r²SCAN gives polar o-HfO2 co-doped with cation-site Y (3.12%) and anion-site F (1.56%) (fully relaxed (zero stress), one Hf31YO63F SQS realization, single ferroelectric domain, Voigt axes 1 ∥ long lattice vector and 3 ∥ P counted from fluorite) (remark: not checked against measurements) a piezoelectric charge constant d33 of -1.6 pm/V, a piezoelectric charge constant d31 of -3.6 pm/V, a piezoelectric charge constant d32 of -1.7 pm/V, a piezoelectric charge constant d15 of -3.2 pm/V, a piezoelectric charge constant d24 of 6.5 pm/V and a d33,f of a substrate-clamped film along the c axis of -3.12 pm/V.
r²SCAN predicts that polar orthorhombic (Pca21) Hf0.75Zr0.25O2 with Ti on 6.25% of the cation sites (stress-free, one quasi-random Hf23Zr7Ti2O64 cell, single domain, axis 1 the long one and 3 along the polarization as counted from fluorite) (remark: not checked against measurements) has a piezoelectric charge constant d33 of -2.1 pm/V, a piezoelectric charge constant d31 of -8.0 pm/V, a piezoelectric charge constant d32 of -2.3 pm/V, a piezoelectric charge constant d15 of -6.8 pm/V, a piezoelectric charge constant d24 of 6.5 pm/V and a d33,f of a substrate-clamped film along the c axis of -4.44 pm/V.